Computed values

r2SCAN predicts that LaPt3Si in I4mm has a La 5d orbital occupancy per atom of 2.1, a barycentre of the filled part of the La 5d band referenced to the Fermi energy of -3.34 eV, a La 4f orbital occupancy per atom of 0.2, a barycentre of the filled part of the La 4f band referenced to the Fermi energy of -2.58 eV, a Pt 5d orbital occupancy per atom of 9.0 and a barycentre of the filled part of the Pt 5d band referenced to the Fermi energy of -3.81 eV. r²SCAN+rVV10 gives tetragonal PdFr2Br5 in P4/mmm an avg. Bader vol. (Fr) of 41.7 Å^3, an avg. Bader vol. (Pd) of 15.2 Å^3 and an avg. Bader vol. (Br) of 35.7 Å^3.